DFT results

indium nitride, Se$_\text{N}$
functional: DD-RSH-CAM
distance from the Se atom to its nearest neighbour, In (charge +1): 2.55 Å
displacement of the Se atom from the lattice site (charge +1): 0.09 Å